First-principles data

## thermal ALD of Mo on Mo(110) from MoF6, then CH3CH2OH, doses: 10 Pa for 2 s then 100 Pa for 10 s, with 5 s purges
a mean-field microkinetic model on RPBE//rev-vdW-DF2 (worse than guessing on published processes) results
remark: this model missed its lab check; no growth of Mo, with solid MoF3 favoured; that may be false, as this functional puts deposition too far uphill
net growth per cycle (GPC) of Mo at 100 °C: 0.00 atoms/nm²
net growth per cycle (GPC) of Mo at 200 °C: 0.00 atoms/nm²
net growth per cycle (GPC) of Mo at 300 °C: 0.00 atoms/nm²
net growth per cycle (GPC) of Mo at 400 °C: 0.00 atoms/nm²